Computed values

Q: What does HSEsol give for HfIBr (P21/m)?
A: The ΔH_f is -1.1 eV/atom.